Calculated properties

We ran transition-state theory on optB88-vdW//r²SCAN+rVV10 on methoxo(methyl)bis(methylcyclopentadienyl)hafnium adsorbed on a full inhibitor layer of (dimethylamino)trimethylsilane (bound by SiMe3(NMe2) → SiC5H14N* + ½ H2; 2.0 per nm²) on clean W(110) (1.48 nm² supercell, gas pressure 10 Pa) (remark: not checked against measurements; with estimated vibrations) and found that its log10(θ) at adsorption-desorption equilibrium for the intact molecule, 250 °C, reactions ignored is -8.2. When (3-aminopropyl)triethoxysilane adsorbed on methylated amorphous SiO2 (a model of SiOCH), with 2.8 Si-CH3 and 1.4 OH per nm² (1.45 nm² cell, gas at 10 Pa) is calculated with transition-state theory on ωB97M-V//r²SCAN+rVV10 (remark: not checked against measurements; one patch of a glass that a learned potential made; the slab may have a lower form), the log10(θ) at adsorption-desorption equilibrium for the intact molecule, 250 °C, reactions ignored is -3.6. We ran transition-state theory on optB88-vdW//r²SCAN+rVV10 on Mo(C6H6)2 adsorbed on a full inhibitor layer of butanethiol (bound by BuSH → C4H9S* + ½ H2; 5.9 per nm²) on bare Mo(110) (1.54 nm² cell, gas at 10 Pa) (remark: not checked against measurements; a structure isn't fully relaxed; with estimated vibrations) and found that its log10(θ) at adsorption-desorption equilibrium for the intact molecule, 250 °C, reactions ignored is -9.6. We ran transition-state theory on HSE06-D3(BJ)//r²SCAN+rVV10 on tetrakis(dimethylamido)molybdenum adsorbed on amorphous Si3N4 with 4.3 NH2 and 4.3 NH per nm² (1.16 nm² cell, gas at 10 Pa) (remark: not checked against measurements; one patch of a glass that a learned potential made; the reference surface relaxed to a lower form; the slab has a lower form) and found that its log10(θ) at adsorption-desorption equilibrium for the intact molecule, 250 °C, reactions ignored is -5.9.